Formula & Symmetry & Functional & Formation energy [eV atom⁻¹] \\
\hline
KRhGeSeS$_3$ & R-3, no. 148 & r2SCAN & -0.76 \\